DFT results

| crystal | system | theory | remark | result |
|---|---|---|---|---|
| adsorbed OH on clean TiN(100) | not dissociated, surface concentration 0.86E14 cm-2 | rev-vdW-DF2 | - | shortest bond from adsorbate O to surface Ti 1.87 Å |
| iPrOH adsorbed on bare C54-TiSi2(001) | not dissociated, surface concentration 0.64E14 cm-2 | r²SCAN+rVV10 | the thin slab distorts; the surface is metastable, as it has a lower form | shortest bond from adsorbate O to surface Ti 2.12 Å; largest change in C-O bond length on adsorption 0.026 Å |